Y$_6$S$_3$Te$_5$Se [Cm] / r2SCAN+D3(BJ) (remark: doubtful) / mean electron mass 0.61 electron masses
Zr3S2TeSe3 [P1] / r2SCAN+D3(BJ) (remark: doubtful) / mean electron mass 0.55 electron masses
magnesium aluminum gallium oxide Mg$_2$AlGa$_3$O$_8$ [R$\bar{3}$m] / r²SCAN / mean electron mass 0.32 electron masses
Cs$_2$SO$_3$ [P$\bar{3}$m1] / GGA-PBEsol / mean electron mass 1.06 electron masses
copper tin chloride Cu$_2$SnCl$_6$ [R3], 2D sheet, 4-layer stack / rVV10 (remark: doubtful: the gap is so narrow that the bands may be inverted) / mean electron mass 0.26 electron masses
Sn$_2$InSbTe$_5$ [P2$_1$] / r²SCAN / mean electron mass 0.35 electron masses
NaAg$_3$ZrSe$_2$S$_2$ [Cmm2] / r²SCAN / mean electron mass 0.32 electron masses
MgS$_2$C$_2$O$_6$F$_6$ [R$\bar{3}$], 2D sheet, number of layers: 1 / HSE06+D3 / mean electron mass 0.93 electron masses
NaTaBr6 [C2/m] / SG4 (remark: doubtful) / mean electron mass 1.36 electron masses
niobium molybdenum oxide Nb$_2$Mo$_2$O$_{11}$ [R$\bar{3}$m], 2D sheet, 2-layer stack / rVV10 / mean electron mass 0.58 electron masses
Bi$_2$InS$_4$I [C2/m] / r²SCAN / mean electron mass 0.38 electron masses
indium sulfide InS [R$\bar{3}$m], 2D sheet, 3-layer stack / HSE06+D3 / mean electron mass 0.22 electron masses